Calculated properties

Compound, Symmetry, Case, Theory, Remark, Result
Al, Fm-3m, "under a constant hydrostatic pressure of 8 GPa, in tension along [111], other stresses relaxed, stress and strain counted from the hydrostatic state", DFT (r2SCAN), past the first instability in r2SCAN, transverse strain along [1-10] at 20% tensile strain -3.0 %; transverse strain along [1-10] at 22.5% tensile strain -3.3 %; transverse strain along [1-10] at 25% tensile strain -3.4 %; transverse strain along [1-10] at 27.5% tensile strain -3.6 %; transverse strain along [1-10] at 30% tensile strain -3.7 %; transverse strain along [1-10] at 32.5% tensile strain -3.9 %
monoclinic HfO₂ (hafnium(IV) oxide), No. 14, "baddeleyite lattice, a < b < c, β = 100°, stretched along [100], other σij = 0", DFT (r2SCAN), -, lateral strain normal to both the tensile axis and [010] at 11.2% elongation -2.4 %; lateral strain normal to both the tensile axis and [010] at 11.6% elongation -2.4 %
Si3N4, P63/m, "β-Si3N4-type structure, in compression along [0001], other stresses relaxed", DFT (r2SCAN), past the first instability in r2SCAN, transverse strain perpendicular to the loading direction and to [2-1-10] at 24% compressive strain 4.0 %; transverse strain perpendicular to the loading direction and to [2-1-10] at 25% compressive strain 4.6 %; transverse strain perpendicular to the loading direction and to [2-1-10] at 25.5% compressive strain 4.8 %
InP, F-43m, "ordered alloy with Sc on 1 of 8 In sites, neutral In7ScP8 cell of symmetry F-43m, in tension along [111], other stresses relaxed", DFT (r2SCAN), -, transverse strain along [1-10] at 15% tensile strain -2.6 %; transverse strain along [1-10] at 16.8% tensile strain -2.7 %; transverse strain along [1-10] at 17.5% tensile strain -2.7 %; transverse strain along [1-10] at 18.8% tensile strain -2.6 %; transverse strain along [1-10] at 20% tensile strain -2.5 %
cubic CoSi₂ (cobalt disilicide), No. 225, "CaF2-type, [110] compression, all other stresses relaxed to zero", DFT (r2SCAN), past the first instability in r2SCAN, transverse strain perpendicular to the loading direction and to [001] at 14% compressive strain 3.3 %; transverse strain perpendicular to the loading direction and to [001] at 16% compressive strain 4.0 %; transverse strain perpendicular to the loading direction and to [001] at 18% compressive strain 4.9 %; transverse strain perpendicular to the loading direction and to [001] at 20% compressive strain 5.7 %; transverse strain perpendicular to the loading direction and to [001] at 21% compressive strain 6.5 %; transverse strain perpendicular to the loading direction and to [001] at 22% compressive strain 7.6 %
Ge, Fd-3m, "in tension along [111], other stresses relaxed", DFT (r2SCAN), -, transverse strain along [1-10] at 15% tensile strain -1.2 %; transverse strain along [1-10] at 17.5% tensile strain -1.3 %; transverse strain along [1-10] at 20% tensile strain -1.5 %; transverse strain along [1-10] at 22.5% tensile strain -1.2 %
AlN (aluminium nitride), No. 186, "ordered alloy with Ca on 1 of 8 Al sites, wurtzite structure, neutral Al7CaN8 cell of symmetry Cm, in tension along [0001], other stresses relaxed", DFT (r2SCAN), "the cell distorts with no load, and only one orientation of that was followed", transverse strain along [-12-10] at 1% tensile strain -0.2 %; transverse strain along [-12-10] at 2.5% tensile strain -0.5 %; transverse strain along [-12-10] at 5% tensile strain -0.9 %; transverse strain along [-12-10] at 7.5% tensile strain -1.2 %; transverse strain along [-12-10] at 10% tensile strain -1.6 %; transverse strain along [-12-10] at 11.7% tensile strain -1.7 %
cubic Rh (elemental rhodium), No. 225, [100] tensile deformation with full transverse and shear relaxation, DFT (r2SCAN), "run without spin, though a magnetic state lies lower at the highest stress; past the first instability in r2SCAN", transverse strain along [010] at 12.5% tensile strain -3.0 %; transverse strain along [010] at 15% tensile strain -3.6 %; transverse strain along [010] at 17.5% tensile strain -4.2 %; transverse strain along [010] at 20% tensile strain -4.7 %; transverse strain along [010] at 22.5% tensile strain -5.1 %; transverse strain along [010] at 25% tensile strain -5.5 %
hexagonal TaN (tantalum(III) nitride), No. 187, "WC structure, under uniaxial compressive stress along [2-1-10]", DFT (r2SCAN), past the first instability in r2SCAN, lateral strain ε_lat parallel to [0001] at 22% axial shortening 4.4 %; lateral strain ε_lat parallel to [0001] at 22.8% axial shortening 5.1 %; lateral strain ε_lat parallel to [0001] at 23.4% axial shortening 5.8 %; lateral strain ε_lat parallel to [0001] at 24% axial shortening 7.5 %; lateral strain ε_lat parallel to [0001] at 26% axial shortening 12.2 %
cubic InAs (indium monoarsenide), No. 216, [110] tensile deformation with full transverse and shear relaxation, DFT (r2SCAN), -, transverse strain along [001] at 15% tensile strain -9.3 %; transverse strain along [001] at 17.5% tensile strain -11.2 %; transverse strain along [001] at 20% tensile strain -13.2 %; transverse strain along [001] at 22.5% tensile strain -15.5 %; transverse strain along [001] at 25% tensile strain -18.3 %; transverse strain along [001] at 27.5% tensile strain -22.2 %
hexagonal WC (tungsten monocarbide), No. 187, "structure type WC, tensile axis ∥ [2-1-10], other σij = 0", DFT (r2SCAN), -, transverse strain along [0001] at 15% tensile strain -1.7 %; transverse strain along [0001] at 17.5% tensile strain -1.9 %; transverse strain along [0001] at 20% tensile strain -2.1 %; transverse strain along [0001] at 22.5% tensile strain -2.3 %; transverse strain along [0001] at 25% tensile strain -2.5 %; transverse strain along [0001] at 27.5% tensile strain -2.8 %
rhombohedral LiTaO₃ (lithium metatantalate), No. 161, "LiNbO₃ structure, under uniaxial compressive stress along [0001]", DFT (r2SCAN), -, lateral strain ε_lat parallel to [2-1-10] at 0.8% axial shortening 0.3 %; lateral strain ε_lat parallel to [2-1-10] at 2% axial shortening 0.6 %; lateral strain ε_lat parallel to [2-1-10] at 4% axial shortening 1.2 %; lateral strain ε_lat parallel to [2-1-10] at 6% axial shortening 1.9 %; lateral strain ε_lat parallel to [2-1-10] at 8% axial shortening 2.6 %; lateral strain ε_lat parallel to [2-1-10] at 10% axial shortening 3.3 %
cubic SiC (carborundum), No. 216, [110] tensile deformation with full transverse and shear relaxation, DFT (r2SCAN), -, transverse strain along [001] at 15% tensile strain -5.5 %; transverse strain along [001] at 17.5% tensile strain -6.5 %; transverse strain along [001] at 20% tensile strain -7.5 %; transverse strain along [001] at 22.5% tensile strain -8.6 %; transverse strain along [001] at 25% tensile strain -9.7 %; transverse strain along [001] at 27.5% tensile strain -11.0 %
cubic Cu (copper), No. 225, [100] tensile deformation with full transverse and shear relaxation, DFT (r2SCAN), past the first instability in r2SCAN, transverse strain along [010] at 25% tensile strain -5.6 %; transverse strain along [010] at 25.6% tensile strain -5.6 %; transverse strain along [010] at 26.2% tensile strain -5.7 %; transverse strain along [010] at 27.5% tensile strain -5.8 %; transverse strain along [010] at 30% tensile strain -5.9 %; transverse strain along [010] at 32.5% tensile strain -6.1 %
cubic TiN (titanium(III) nitride), No. 225, "uniaxial tension along [111] superimposed on a constant hydrostatic tensile stress of 2 GPa, other stress components relaxed, stress and strain relative to the hydrostatic state", DFT (r2SCAN), past the first instability in r2SCAN, lateral strain normal to both the tensile axis and [1-10] at 45% elongation -3.7 %; lateral strain normal to both the tensile axis and [1-10] at 47.5% elongation -4.0 %
Si, Fd-3m, "ordered alloy with Ge on 1 of 2 Si sites, neutral SiGe cell of symmetry F-43m, in tension along [111], other stresses relaxed", DFT (r2SCAN), -, lateral strain normal to both the tensile axis and [1-10] at 15% elongation -1.2 %; lateral strain normal to both the tensile axis and [1-10] at 17.5% elongation -1.3 %; lateral strain normal to both the tensile axis and [1-10] at 20% elongation -1.4 %; lateral strain normal to both the tensile axis and [1-10] at 22.5% elongation -1.5 %
hexagonal Ru (elemental ruthenium), No. 194, "compression ∥ [0001], all other σij = 0", DFT (r2SCAN), -, lateral strain ε_lat parallel to [2-1-10] at 0.8% axial shortening 0.2 %; lateral strain ε_lat parallel to [2-1-10] at 2% axial shortening 0.5 %; lateral strain ε_lat parallel to [2-1-10] at 4% axial shortening 1.1 %; lateral strain ε_lat parallel to [2-1-10] at 6% axial shortening 1.8 %; lateral strain ε_lat parallel to [2-1-10] at 8% axial shortening 2.7 %; lateral strain ε_lat parallel to [2-1-10] at 10% axial shortening 3.8 %
cubic GaAs (gallium monoarsenide), No. 216, "compression ∥ [100], all other σij = 0", DFT (r2SCAN), -, transverse strain perpendicular to the loading direction and to [010] at 0.8% compressive strain 0.2 %; transverse strain perpendicular to the loading direction and to [010] at 2% compressive strain 0.6 %; transverse strain perpendicular to the loading direction and to [010] at 4% compressive strain 1.3 %; transverse strain perpendicular to the loading direction and to [010] at 6% compressive strain 2.0 %; transverse strain perpendicular to the loading direction and to [010] at 8% compressive strain 2.8 %; transverse strain perpendicular to the loading direction and to [010] at 10% compressive strain 3.6 %
cubic RuAl (ruthenium monoaluminide), No. 221, "compression ∥ [100], all other σij = 0", DFT (r2SCAN), -, lateral strain ε_lat parallel to [010] at 12% axial shortening 4.1 %; lateral strain ε_lat parallel to [010] at 14% axial shortening 5.0 %; lateral strain ε_lat parallel to [010] at 16% axial shortening 6.1 %
GaN (gallium mononitride), No. 186, "ordered alloy with Be on 1 of 8 Ga sites, hexagonal wurtzite, P3m1-symmetric Ga₇BeN₈ cell with no net charge, stretched along [0001], free of lateral and shear stress", DFT (r2SCAN), -, transverse strain along [2-1-10] at 1% tensile strain -0.2 %; transverse strain along [2-1-10] at 2.5% tensile strain -0.5 %; transverse strain along [2-1-10] at 5% tensile strain -0.9 %; transverse strain along [2-1-10] at 7.5% tensile strain -1.3 %; transverse strain along [2-1-10] at 8.8% tensile strain -1.4 %; transverse strain along [2-1-10] at 9.4% tensile strain -1.5 %
hexagonal Ti (titanium), No. 194, [0001] tensile deformation with full transverse and shear relaxation, DFT (r2SCAN), "in r2SCAN the structure is unstable, or nearly so, even before it's strained", lateral strain normal to both the tensile axis and [2-1-10] at 45% elongation -8.0 %; lateral strain normal to both the tensile axis and [2-1-10] at 47.5% elongation -8.2 %; lateral strain normal to both the tensile axis and [2-1-10] at 50% elongation -8.2 %
cubic Mo (molybdenum), No. 229, "uniaxial tension along [111] superimposed on a constant hydrostatic tensile stress of 2 GPa, other stress components relaxed, stress and strain relative to the hydrostatic state", DFT (r2SCAN), -, transverse strain along [1-10] at 15% tensile strain -4.3 %; transverse strain along [1-10] at 17.5% tensile strain -4.8 %; transverse strain along [1-10] at 20% tensile strain -5.4 %
trigonal SiO₂ (silicon(IV) oxide), No. 152, "α-quartz-type, [10-10] compressive loading, uniaxial stress conditions", DFT (r2SCAN), -, transverse strain perpendicular to the loading direction and to [-12-10] at 0.8% compressive strain 0.1 %; transverse strain perpendicular to the loading direction and to [-12-10] at 2% compressive strain 0.2 %; transverse strain perpendicular to the loading direction and to [-12-10] at 4% compressive strain 0.3 %; transverse strain perpendicular to the loading direction and to [-12-10] at 6% compressive strain 0.5 %; transverse strain perpendicular to the loading direction and to [-12-10] at 8% compressive strain 0.6 %; transverse strain perpendicular to the loading direction and to [-12-10] at 10% compressive strain 0.8 %
cubic PtAl₂ (platinum dialuminide), No. 225, "CaF2-type, under uniaxial tensile stress along [111]", DFT (r2SCAN), past the first instability in r2SCAN, lateral strain normal to both the tensile axis and [1-10] at 17.5% elongation -5.9 %; lateral strain normal to both the tensile axis and [1-10] at 20% elongation -6.7 %; lateral strain normal to both the tensile axis and [1-10] at 22.5% elongation -7.3 %; lateral strain normal to both the tensile axis and [1-10] at 25% elongation -7.8 %; lateral strain normal to both the tensile axis and [1-10] at 27.5% elongation -8.2 %; lateral strain normal to both the tensile axis and [1-10] at 30% elongation -8.5 %
cubic W (wolfram), No. 229, [111] tensile deformation with full transverse and shear relaxation, DFT (r2SCAN), -, transverse strain along [1-10] at 15% tensile strain -3.9 %; transverse strain along [1-10] at 17.5% tensile strain -4.4 %; transverse strain along [1-10] at 20% tensile strain -4.9 %; transverse strain along [1-10] at 22.5% tensile strain -5.3 %; transverse strain along [1-10] at 25% tensile strain -5.8 %; transverse strain along [1-10] at 27.5% tensile strain -6.4 %
cubic BN (boron nitride), No. 216, [100] tensile deformation with full transverse and shear relaxation, DFT (r2SCAN), past the first instability in r2SCAN, transverse strain along [010] at 27.5% tensile strain -0.7 %; transverse strain along [010] at 30% tensile strain -0.5 %; transverse strain along [010] at 32.5% tensile strain -0.2 %; transverse strain along [010] at 35% tensile strain 0.1 %; transverse strain along [010] at 37.5% tensile strain 0.5 %; transverse strain along [010] at 40% tensile strain 0.9 %
hexagonal MoP (molybdenum monophosphide), No. 187, "structure type WC, tensile axis ∥ [10-10], other σij = 0", DFT (r2SCAN), -, lateral strain normal to both the tensile axis and [-12-10] at 15% elongation -3.7 %; lateral strain normal to both the tensile axis and [-12-10] at 17.5% elongation -4.6 %; lateral strain normal to both the tensile axis and [-12-10] at 18.4% elongation -5.1 %; lateral strain normal to both the tensile axis and [-12-10] at 20% elongation -5.8 %; lateral strain normal to both the tensile axis and [-12-10] at 22.5% elongation -7.8 %
cubic Ir (iridium), No. 225, [210] tensile deformation with full transverse and shear relaxation, DFT (r2SCAN), -, transverse strain along [001] at 1% tensile strain -0.3 %; transverse strain along [001] at 2.5% tensile strain -0.8 %; transverse strain along [001] at 5% tensile strain -1.6 %; transverse strain along [001] at 7.5% tensile strain -2.4 %
cubic NiAl (nickel monoaluminide), No. 221, "relaxed [111] tensile loading at a fixed hydrostatic pressure of 4 GPa, with the pressurized crystal as the stress and strain reference", DFT (r2SCAN), past the first instability in r2SCAN, lateral strain normal to both the tensile axis and [1-10] at 15% elongation -3.0 %; lateral strain normal to both the tensile axis and [1-10] at 17.5% elongation -3.5 %; lateral strain normal to both the tensile axis and [1-10] at 20% elongation -4.0 %; lateral strain normal to both the tensile axis and [1-10] at 22.5% elongation -4.5 %; lateral strain normal to both the tensile axis and [1-10] at 25% elongation -5.0 %; lateral strain normal to both the tensile axis and [1-10] at 27.5% elongation -5.4 %
tetragonal WSi₂ (tungsten silicide), No. 139, "C11b crystal, compressed along [001], cell otherwise free to relax", DFT (r2SCAN), -, transverse strain perpendicular to the loading direction and to [100] at 0.8% compressive strain 0.1 %; transverse strain perpendicular to the loading direction and to [100] at 2% compressive strain 0.3 %; transverse strain perpendicular to the loading direction and to [100] at 4% compressive strain 0.7 %; transverse strain perpendicular to the loading direction and to [100] at 6% compressive strain 1.1 %; transverse strain perpendicular to the loading direction and to [100] at 8% compressive strain 1.5 %; transverse strain perpendicular to the loading direction and to [100] at 10% compressive strain 2.0 %
Al2O3, R-3c, "corundum-type structure, in tension along [2-1-10], other stresses relaxed", DFT (r2SCAN), -, transverse strain along [01-10] at 1% tensile strain -0.3 %; transverse strain along [01-10] at 2.5% tensile strain -0.7 %; transverse strain along [01-10] at 5% tensile strain -1.2 %; transverse strain along [01-10] at 7.5% tensile strain -1.7 %; transverse strain along [01-10] at 10% tensile strain -2.1 %; transverse strain along [01-10] at 12.5% tensile strain -2.5 %
cubic BAs (boron monoarsenide), No. 216, [100] tensile deformation with full transverse and shear relaxation, DFT (r2SCAN), -, lateral strain normal to both the tensile axis and [010] at 15% elongation -1.4 %; lateral strain normal to both the tensile axis and [010] at 17.5% elongation -1.4 %; lateral strain normal to both the tensile axis and [010] at 20% elongation -1.3 %; lateral strain normal to both the tensile axis and [010] at 22.5% elongation -1.2 %; lateral strain normal to both the tensile axis and [010] at 25% elongation -1.1 %; lateral strain normal to both the tensile axis and [010] at 27.5% elongation -1.0 %